DFT results

Compound	Case	Functional	Remark	log₁₀ of the reaction probability per gas-surface collision at 300 °C, without blocking by the layer
dissociation of adsorbed CH3OH into adsorbed CH2OH and H on Cl-precovered Mo(110) (5.3 Cl atoms per nm²)	cell cross-section 1.12 nm^2	harmonic transition-state theory on rev-vdW-DF2	this method missed its lab check on clean surfaces' barriers; the barrier may be too high, as the path starts above the reactants' lowest state; any barrier to entering the layer is left out	-5.9
MoI4* → MoI3* + I* on the Si-terminated tetragonal MoSi2(112) surface with 4.0 N(CH3)2/nm² preadsorbed	cell cross-section 1.24 nm^2	harmonic transition-state theory on optB88-vdW//rev-vdW-DF2	the same calculation in rev-vdW-DF2 missed its lab check on clean surfaces' barriers; the saddle has no imaginary mode on a rigid slab; the layer rearranges into a higher form than its reference, and a lower one may exist; may be too fast, as any rise to the separated fragments isn't counted	-7.5